Computed values

Calculations on InAl2N3 (#36) with DFT-r2SCAN (remark: signs depend on the cell's orientation) yield a piezoelectric stress coefficient (e15) of 0.39 C/m², a piezoelectric stress coefficient (e24) of 0.36 C/m², a piezoelectric stress coefficient (e31) of 0.64 C/m², a piezoelectric stress coefficient (e32) of 0.60 C/m² and a piezoelectric stress coefficient (e33) of -1.48 C/m².
Calculations on KNaTeO3·3H2O (P31c) with DFT-r2SCAN (remark: signs depend on the cell's orientation) yield a piezoelectric stress coefficient (e11) of 0.07 C/m², a piezoelectric stress coefficient (e15) of 0.18 C/m², a piezoelectric stress coefficient (e31) of 0.01 C/m² and a piezoelectric stress coefficient (e33) of 0.35 C/m².
Calculations on half-Heusler yttrium platinum antimonide with DFT-r2SCAN (remark: signs depend on the cell's orientation) yield a piezoelectric stress coefficient (e14) of 0.36 C/m².
With DFT-r2SCAN, we obtain for ferroelectric sodium nitrite (remark: signs depend on the cell's orientation) a piezoelectric stress coefficient (e15) of 0.11 C/m², a piezoelectric stress coefficient (e24) of -0.13 C/m², a piezoelectric stress coefficient (e31) of 0.08 C/m², a piezoelectric stress coefficient (e32) of 0.11 C/m² and a piezoelectric stress coefficient (e33) of -0.02 C/m².
Calculations on half-Heusler ScAuSn (#216) with DFT-r2SCAN (remark: signs depend on the cell's orientation) yield a piezoelectric stress coefficient (e14) of 0.23 C/m².
Calculations on quartz-type boron orthophosphate (#152) with DFT-r2SCAN (remark: signs depend on the cell's orientation) yield a piezoelectric stress coefficient (e11) of 0.14 C/m² and a piezoelectric stress coefficient (e14) of 0.03 C/m².
With r2SCAN+rVV10 and r2SCAN, we obtain for Ba2MgZrS5 (#36) (remark: signs depend on the cell's orientation) a piezoelectric stress coefficient (e15) of 0.19 C/m², a piezoelectric stress coefficient (e24) of 0.06 C/m², a piezoelectric stress coefficient (e31) of -0.10 C/m², a piezoelectric stress coefficient (e32) of 0.20 C/m² and a piezoelectric stress coefficient (e33) of 0.52 C/m².
Calculations on BiAlO3 (#160) with DFT-r2SCAN (remark: signs depend on the cell's orientation) yield a piezoelectric stress coefficient (e15) of 4.39 C/m², a piezoelectric stress coefficient (e22) of -0.72 C/m², a piezoelectric stress coefficient (e31) of 2.32 C/m² and a piezoelectric stress coefficient (e33) of 2.55 C/m².
With DFT-r2SCAN, we obtain for CaHf(SO4)3 (#161) (remark: signs depend on the cell's orientation) a piezoelectric stress coefficient (e15) of 0.01 C/m², a piezoelectric stress coefficient (e22) of 0.06 C/m², a piezoelectric stress coefficient (e31) of 0.07 C/m² and a piezoelectric stress coefficient (e33) of 0.13 C/m².
Calculations on MgCd2Se2S (#36) with r2SCAN+rVV10 and r2SCAN (remark: signs depend on the cell's orientation) yield a piezoelectric stress coefficient (e15) of -0.18 C/m², a piezoelectric stress coefficient (e24) of -0.19 C/m², a piezoelectric stress coefficient (e31) of -0.20 C/m², a piezoelectric stress coefficient (e32) of -0.19 C/m² and a piezoelectric stress coefficient (e33) of 0.41 C/m².
Calculations on BaSi6N8 (Imm2) with DFT-r2SCAN (remark: signs depend on the cell's orientation) yield a piezoelectric stress coefficient (e15) of -0.20 C/m², a piezoelectric stress coefficient (e24) of 0.34 C/m², a piezoelectric stress coefficient (e31) of -0.66 C/m², a piezoelectric stress coefficient (e32) of 0.25 C/m² and a piezoelectric stress coefficient (e33) of -0.64 C/m².
With DFT-r2SCAN, we obtain for Ag2Ga2Se3S (#5) (remark: signs depend on the cell's orientation) a piezoelectric stress coefficient (e34) of 0.09 C/m² and a piezoelectric stress coefficient (e36) of 0.15 C/m².
Calculations on YBi2MnO6 (#1) with r2SCAN+U and HSE06 (remark: signs depend on the cell's orientation) yield a piezoelectric stress coefficient (e11) of -0.81 C/m², a piezoelectric stress coefficient (e12) of -3.03 C/m², a piezoelectric stress coefficient (e13) of -0.81 C/m², a piezoelectric stress coefficient (e14) of 0.23 C/m², a piezoelectric stress coefficient (e15) of -0.40 C/m² and a piezoelectric stress coefficient (e16) of 1.11 C/m².
Calculations on Rb2Ca2Si3O9 (Pc) with DFT-r2SCAN (remark: signs depend on the cell's orientation) yield a piezoelectric stress coefficient (e31) of 0.14 C/m², a piezoelectric stress coefficient (e32) of -0.11 C/m², a piezoelectric stress coefficient (e33) of 0.02 C/m² and a piezoelectric stress coefficient (e35) of -0.09 C/m².
Calculations on LHO (La2Hf2O7) (#36) with DFT-r2SCAN (remark: signs depend on the cell's orientation) yield a piezoelectric stress coefficient (e15) of 0.12 C/m², a piezoelectric stress coefficient (e24) of 0.41 C/m², a piezoelectric stress coefficient (e31) of -0.09 C/m², a piezoelectric stress coefficient (e32) of 3.43 C/m² and a piezoelectric stress coefficient (e33) of 1.39 C/m².
Calculations on zinc-blende GaSb (F-43m) with r2SCAN+rVV10 and r2SCAN (remark: signs depend on the cell's orientation) yield a piezoelectric stress coefficient (e14) of -0.22 C/m². When it is measured, the piezoelectric coefficient e14 is 0.126 C/m² (zincblende, 300 K).
Calculations on Bi2MnInO6 (P1) with r2SCAN+U and HSE06 (remark: signs depend on the cell's orientation) yield a piezoelectric stress coefficient (e31) of 0.49 C/m², a piezoelectric stress coefficient (e32) of 0.22 C/m², a piezoelectric stress coefficient (e33) of 2.05 C/m², a piezoelectric stress coefficient (e34) of 0.09 C/m², a piezoelectric stress coefficient (e35) of -0.35 C/m² and a piezoelectric stress coefficient (e36) of -0.18 C/m².
Calculations on ZnBeTe2 (#8) with r2SCAN+rVV10 and r2SCAN (remark: signs depend on the cell's orientation) yield a piezoelectric stress coefficient (e11) of 0.12 C/m², a piezoelectric stress coefficient (e12) of -0.03 C/m², a piezoelectric stress coefficient (e13) of 0.03 C/m², a piezoelectric stress coefficient (e15) of 0.11 C/m², a piezoelectric stress coefficient (e24) of 0.00 C/m² and a piezoelectric stress coefficient (e26) of -0.04 C/m².
With DFT-r2SCAN, we obtain for chalcopyrite silver indium disulfide (remark: signs depend on the cell's orientation) a piezoelectric stress coefficient (e14) of 0.35 C/m² and a piezoelectric stress coefficient (e36) of 0.28 C/m².
Calculations on wurtzite CdSe (P63mc) with r2SCAN+rVV10 and r2SCAN (remark: signs depend on the cell's orientation) yield a piezoelectric stress coefficient (e15) of -0.15 C/m², a piezoelectric stress coefficient (e31) of -0.19 C/m² and a piezoelectric stress coefficient (e33) of 0.32 C/m². As measured, it has a piezoelectric coefficient e15 of -0.138 C/m² (298 K), a piezoelectric coefficient e31 of -0.16 C/m² (298 K) and a piezoelectric coefficient e33 of 0.347 C/m² (wurtzite).
With r2SCAN+U and HSE06, we obtain for MnFe2F8 (#121) (remark: signs depend on the cell's orientation) a piezoelectric stress coefficient (e14) of -0.40 C/m² and a piezoelectric stress coefficient (e36) of -3.39 C/m².
With DFT-r2SCAN, we obtain for YBi(AsO4)2 (I-4m2) (remark: signs depend on the cell's orientation) a piezoelectric stress coefficient (e15) of 0.39 C/m² and a piezoelectric stress coefficient (e31) of 0.50 C/m².
Calculations on AgPdF6 (Cc) with r2SCAN and HSE06 (remark: signs depend on the cell's orientation) yield a piezoelectric stress coefficient (e31) of 0.01 C/m², a piezoelectric stress coefficient (e32) of 0.01 C/m², a piezoelectric stress coefficient (e33) of 0.01 C/m² and a piezoelectric stress coefficient (e35) of -0.06 C/m².
With r2SCAN+rVV10 and r2SCAN, we obtain for CaSb2S4 (#5) (remark: signs depend on the cell's orientation) a piezoelectric stress coefficient (e34) of -0.25 C/m² and a piezoelectric stress coefficient (e36) of -0.22 C/m².